Simulation summary

Cs2IF [P4/mmm] by PBE0 (remark: doubtful: it includes the strain energy of another functional's geometry) → energy of mixing from CsF and CsI in the Fm-3m structure 218.9 meV/atom